DFT results

Formula & Symmetry & Case & Functional & Remark & Result \\
\hline
BCu2GaSe4 & #82 & - & DFT-r2SCAN & - & lattice thermal conductivity along the most conductive direction at 300 K (BTE, r2SCAN) 5.65 W m-1 K-1 \\
Ge3Te4 & #166 & temperature: 300 & r²SCAN+rVV10 & without scattering by electrons; metallic, and in good metals electrons carry most of the heat; the lattice part leaves out scattering by electrons, so may be too high & lattice thermal conductivity along the most conductive direction at 300 K (BTE, r2SCAN) 2.23 W m-1 K-1; κL (avg., isotopically pure, 300 K, r2SCAN-BTE) 1.70 W m-1 K-1; κL along a at 300 K (BTE, r2SCAN) 2.23 W m-1 K-1; lattice contribution to the thermal conductivity along b at 300 K (Boltzmann transport, r2SCAN meta-GGA) 2.23 W m-1 K-1; phonon thermal conductivity along the c axis at 300 K from r2SCAN Boltzmann transport calculations 0.60 W m-1 K-1 \\
stishovite (silica) & #136 & - & DFT-r2SCAN & - & lattice thermal conductivity along the most conductive direction at 300 K (BTE, r2SCAN) 119.61 W m-1 K-1 \\
calcite-type scandium borate & - & - & DFT-r2SCAN & - & lattice thermal conductivity along the most conductive direction at 300 K (BTE, r2SCAN) 18.34 W m-1 K-1 \\
NaCl-type calcium telluride & - & - & r²SCAN+rVV10 & - & lattice thermal conductivity along the most conductive direction at 300 K (BTE, r2SCAN) 11.62 W m-1 K-1 \\
stannite CuZn2InS4 & I-42m & - & DFT-r2SCAN & - & lattice thermal conductivity along the most conductive direction at 300 K (BTE, r2SCAN) 13.70 W m-1 K-1 \\
magnesium metaborate & #14 & temperature: 300 & DFT-r2SCAN & - & lattice thermal conductivity along the most conductive direction at 300 K (BTE, r2SCAN) 3.85 W m-1 K-1; κL (avg., isotopically pure, 300 K, r2SCAN-BTE) 3.62 W m-1 K-1; 4-phonon to total scattering rate ratio for heat-carrying modes (phonon BTE, r2SCAN, 300 K) 12.1 %; Λ at κ_cum/κL = 0.5 (r2SCAN phonon BTE, 300 K) 7.3 nm; κL along a at 300 K (BTE, r2SCAN) 3.17 W m-1 K-1; lattice contribution to the thermal conductivity along b at 300 K (Boltzmann transport, r2SCAN meta-GGA) 3.71 W m-1 K-1 \\
AlAsSi & #160 & - & DFT-r2SCAN & - & lattice thermal conductivity along the most conductive direction at 300 K (BTE, r2SCAN) 69.49 W m-1 K-1 \\
AsRb & #19 & - & DFT-r2SCAN & - & lattice thermal conductivity along the most conductive direction at 300 K (BTE, r2SCAN) 0.76 W m-1 K-1 \\
BeCd3Te4 & #121 & temperature: 300, grain: 20 & r²SCAN+rVV10 & - & lattice thermal conductivity along the most conductive direction at 300 K (BTE, r2SCAN) 4.35 W m-1 K-1; κL (avg., isotopically pure, 300 K, r2SCAN-BTE) 4.14 W m-1 K-1; 4-phonon to total scattering rate ratio for heat-carrying modes (phonon BTE, r2SCAN, 300 K) 21.7 %; Λ at κ_cum/κL = 0.5 (r2SCAN phonon BTE, 300 K) 97.2 nm; κL along a at 300 K (BTE, r2SCAN) 4.35 W m-1 K-1; lattice contribution to the thermal conductivity along b at 300 K (Boltzmann transport, r2SCAN meta-GGA) 4.35 W m-1 K-1 \\
BLa6N3O6 & #36 & temperature: 300 & DFT-r2SCAN & - & lattice thermal conductivity along the most conductive direction at 300 K (BTE, r2SCAN) 2.59 W m-1 K-1; κL (avg., isotopically pure, 300 K, r2SCAN-BTE) 2.09 W m-1 K-1; 4-phonon to total scattering rate ratio for heat-carrying modes (phonon BTE, r2SCAN, 300 K) 12.8 %; Λ at κ_cum/κL = 0.5 (r2SCAN phonon BTE, 300 K) 7.3 nm; κL along a at 300 K (BTE, r2SCAN) 2.59 W m-1 K-1; lattice contribution to the thermal conductivity along b at 300 K (Boltzmann transport, r2SCAN meta-GGA) 1.97 W m-1 K-1 \\
Mg3SSe2 & #9 & - & DFT-r2SCAN & - & lattice thermal conductivity along the most conductive direction at 300 K (BTE, r2SCAN) 14.12 W m-1 K-1 \\
ZnAl2GeN4 & I-42m & - & DFT-r2SCAN & - & lattice thermal conductivity along the most conductive direction at 300 K (BTE, r2SCAN) 81.78 W m-1 K-1 \\
cadmium sulfate & #63 & - & DFT-r2SCAN & - & lattice thermal conductivity along the most conductive direction at 300 K (BTE, r2SCAN) 2.73 W m-1 K-1 \\
kesterite CZTS & - & - & DFT-r2SCAN & - & lattice thermal conductivity along the most conductive direction at 300 K (BTE, r2SCAN) 9.62 W m-1 K-1 \\
AgMg2InS4 & Pmn21 & temperature: 300 & DFT-r2SCAN & - & lattice thermal conductivity along the most conductive direction at 300 K (BTE, r2SCAN) 2.96 W m-1 K-1; κL (avg., isotopically pure, 300 K, r2SCAN-BTE) 2.49 W m-1 K-1; 4-phonon to total scattering rate ratio for heat-carrying modes (phonon BTE, r2SCAN, 300 K) 21.7 %; Λ at κ_cum/κL = 0.5 (r2SCAN phonon BTE, 300 K) 76.9 nm; κL along a at 300 K (BTE, r2SCAN) 2.96 W m-1 K-1; lattice contribution to the thermal conductivity along b at 300 K (Boltzmann transport, r2SCAN meta-GGA) 2.07 W m-1 K-1 \\
CdN2Zr & #156 & - & DFT-r2SCAN & - & lattice thermal conductivity along the most conductive direction at 300 K (BTE, r2SCAN) 7.75 W m-1 K-1 \\
IrO4Ta & #109 & - & DFT-r2SCAN & - & lattice thermal conductivity along the most conductive direction at 300 K (BTE, r2SCAN) 14.42 W m-1 K-1 \\
Al2Ga2GeO8 & #12 & - & DFT-r2SCAN & - & lattice thermal conductivity along the most conductive direction at 300 K (BTE, r2SCAN) 35.31 W m-1 K-1 \\
Cd5OS4 & #119 & - & DFT-r2SCAN & - & lattice thermal conductivity along the most conductive direction at 300 K (BTE, r2SCAN) 6.67 W m-1 K-1 \\
Be2MgTe3 & #36 & temperature: 300 & DFT-r2SCAN & - & lattice thermal conductivity along the most conductive direction at 300 K (BTE, r2SCAN) 18.43 W m-1 K-1; κL (avg., isotopically pure, 300 K, r2SCAN-BTE) 20.52 W m-1 K-1; 4-phonon to total scattering rate ratio for heat-carrying modes (phonon BTE, r2SCAN, 300 K) 11.6 %; Λ at κ_cum/κL = 0.5 (r2SCAN phonon BTE, 300 K) 121.5 nm; κL along a at 300 K (BTE, r2SCAN) 15.60 W m-1 K-1; lattice contribution to the thermal conductivity along b at 300 K (Boltzmann transport, r2SCAN meta-GGA) 17.18 W m-1 K-1 \\
GeO4Ti & #109 & temperature: 300, grain: 20 & DFT-r2SCAN & - & lattice thermal conductivity along the most conductive direction at 300 K (BTE, r2SCAN) 7.77 W m-1 K-1; κL (avg., isotopically pure, 300 K, r2SCAN-BTE) 7.51 W m-1 K-1; 4-phonon to total scattering rate ratio for heat-carrying modes (phonon BTE, r2SCAN, 300 K) 12.6 %; Λ at κ_cum/κL = 0.5 (r2SCAN phonon BTE, 300 K) 8.1 nm; κL along a at 300 K (BTE, r2SCAN) 7.77 W m-1 K-1; lattice contribution to the thermal conductivity along b at 300 K (Boltzmann transport, r2SCAN meta-GGA) 7.77 W m-1 K-1 \\
lithium aluminum selenide & #122 & - & DFT-r2SCAN & - & lattice thermal conductivity along the most conductive direction at 300 K (BTE, r2SCAN) 14.95 W m-1 K-1 \\
chalcopyrite copper aluminum ditelluride & - & - & DFT-r2SCAN & - & lattice thermal conductivity along the most conductive direction at 300 K (BTE, r2SCAN) 9.80 W m-1 K-1 \\